crystal	case	functional	remark	energy of substitution [eV]
BiS$_{3}$Sb$_{3}$Te$_{3}$	$\mathrm{Mg_{Sb}}$ center (site 2 of 3) in a sheet, 1 in 6	LAK	doubtful: it includes the strain energy of another functional's geometry	-1.71